{"formula": "free-standing HfO2 slab (parent phase: polar orthorhombic Pca21, orientation: (100), cation layers: 6)", "case": "polar axis c, 1×2 cell, bare, doped with 1 N for O and 1 F for O per 51 Å² cell, dopants in the outermost cation layer", "xc": "r²SCAN+rVV10", "remark": "not checked against measurements", "mean cation CN of N": 4, "average nearest-neighbor bond length of N [Å]": 2.150, "mean net atomic charge of N from Bader analysis [e]": -1.68, "mean cation CN of F": 2, "average nearest-neighbor bond length of F [Å]": 2.200, "mean net atomic charge of F from Bader analysis [e]": -0.79}
{"formula": "oxygen interstitial (O_i) in a-InGaZnO4 quenched at a rate of 270 K/ps", "case": "site hosting a peroxo group at defect charge 0, one O having Zn neighbors at 1.94 and 1.98 Å, its partner Zn at 1.93 Å and In at 2.15 Å", "xc": "HSE06 (relaxed in HSE06)", "remark": "a learned potential made the glass; not checked against measurements, and a related check on crystals missed; the RPA puts such levels lower in energy; one site in one model; includes a lasting rearrangement of the glass", "trap depth Ec − Et (2-/0) [eV]": 0.87}